Relaxed structures from a DFT study of the reaction H* + H* → H2(g) (recombinative desorption) at two bonded surface atoms (In-H and As-H) on otherwise clean InAs(110)

They can include metastable forms and reference structures, such as a clean host or a free molecule. Learned potentials proposed many of the starting structures, and made any amorphous part.

A slab (As30H14In30), relaxed in r2SCAN+rVV10 with the first 24 atoms held:
74
Lattice="12.9031 0 0 0 12.1652 0 0 0 25" pbc="T T F"
H 0 1.01 6
H 4.301 1.01 6
H 8.602 1.01 6
H 0 7.093 6
H 4.301 7.093 6
H 8.602 7.093 6
H 2.151 3.679 6.18
H 6.452 3.679 6.18
H 10.753 3.679 6.18
H 2.151 9.761 6.18
H 6.452 9.761 6.18
H 10.753 9.761 6.18
In 0 0 7.429
In 4.301 0 7.429
In 8.602 0 7.429
As 2.151 4.562 7.429
As 6.452 4.562 7.429
As 10.753 4.562 7.429
In 0 6.083 7.429
In 4.301 6.083 7.429
In 8.602 6.083 7.429
As 2.151 10.645 7.429
As 6.452 10.645 7.429
As 10.753 10.645 7.429
In 2.153 2.942 9.52
In 10.757 2.947 9.535
In 6.448 2.952 9.536
In 2.165 9.034 9.54
In 6.443 9.03 9.534
In 10.745 9.034 9.536
As 0.003 1.42 9.612
As 4.302 1.42 9.611
As 8.6 1.436 9.597
As 0.002 7.522 9.597
As 4.302 7.497 9.618
As 8.598 7.507 9.608
As 6.455 4.434 11.72
As 10.751 4.43 11.727
As 2.154 4.454 11.683
In 8.602 5.97 11.726
In 12.894 5.969 11.696
As 2.156 10.503 11.742
As 6.464 10.518 11.718
As 10.739 10.529 11.717
In 0.004 12.037 11.723
In 4.307 12.039 11.724
In 8.597 12.075 11.714
In 4.318 5.972 11.755
In 2.169 2.903 13.823
As 12.901 7.559 13.815
As 4.328 1.421 13.877
As 12.897 1.426 13.872
As 8.562 1.456 13.859
In 10.733 2.944 13.944
As 4.322 7.449 13.91
As 8.591 7.502 13.882
In 6.423 9.036 13.934
In 10.724 9.056 13.935
In 6.423 3.04 13.985
In 2.217 9.022 13.972
In 12.714 5.631 15.517
In 0.01 11.595 15.548
In 8.595 11.63 15.532
In 8.57 5.529 15.593
In 4.311 11.6 15.569
As 2.215 4.616 15.849
In 4.552 6.044 16.146
As 6.451 4.235 16.319
As 10.721 4.218 16.297
As 2.156 10.32 16.291
As 6.466 10.316 16.266
As 10.743 10.338 16.259
H 1.999 3.649 16.992
H 4.302 7.041 17.538
